Simulation summary

Formula  System  Theory  Remark  Lattice constant set equal to that of the freestanding monolayer [Å]  Binding energy per interface between layers [meV Å⁻²]  Potential step (top vacuum minus bottom vacuum) [mV]  out-of-plane polarization P_2D (positive upward) [pC/m]
5-layer stack of BN in Ab Bc Ab Ca Ac stacking  sites labeled bottom to top, uppercase for anions and lowercase for cations  optB86b-vdW  not checked against measurements  2.510  25.49  -149.9  -1.327